Calculated properties

SrReO$_3$ (Pm-3m)
functional: DFT-HSE06
net magnetization: 0.0 μB/atom

BaPdS$_2$ (Cmcm)
functional: rev-vdW-DF2
net magnetization: 0.0 μB/atom

Bi$_2$TeO$_6$ (Cmce)
functional: DFT-r2SCAN
net magnetization: 0.0 μB/atom

Yb$_2$Zr$_3$O$_8$ (C2/m)
functional: DFT-r2SCAN
net magnetization: 0.0 μB/atom

LiCuO$_2$ (P3m1)
functional: r²SCAN+rVV10
net magnetization: 0.0 μB/atom

Cs$_2$MgCrCl$_6$ (C2/m)
functional: r²SCAN+rVV10
net magnetization: 0.0 μB/atom

Hf$_4$Os$_3$Ir (Im-3m)
functional: DFT-PBE
net magnetization: 0.0 μB/atom

La2MoO6 (C2/c)
functional: DFT-r2SCAN
net magnetization: 0.0 μB/atom